DFT results

We ran HSE06 on the GeNiTa(100) surface (space group Pnma, no. 62) (6.2 Å thick layer) (remark: doubtful: it includes the strain energy of another functional's geometry) and found that its surface formation energy is 2.96 J/m^2.

When the (11-20) surface of La2Zr3Zn2 (space group R3m) (5.1 Å film) is calculated with vdW-DF-cx (remark: doubtful: it includes the strain energy of another functional's geometry), the surface formation energy is 1.46 J/m^2.